First-principles data

With GGA-PBEsol, we obtain for FeCoNi intermetallic [Imm2, orthorhombic] (-2% strain applied along the [100] axis) an average DOS within approximately ±0.2 eV of the Fermi level of 1.107 states/eV per atom, a Fermi-surface average of vF of 2.500 10⁵ m/s, a spin polarisation of the electronic states near the Fermi level of -61.20 %, a highest spin magnetic moment among all atomic sites of 2.457 μB, an elastic strain energy of 3.385 meV atom⁻¹ and a uniaxial stress (tension positive) of -5.409 GPa.

Calculations on ditantalum silicide [I4/mcm, tetragonal] (under biaxial strain of +3% in the (100) plane, other dimensions fixed) with GGA-PBE yield an average DOS within approximately ±0.2 eV of the Fermi level of 0.565 states/eV per atom.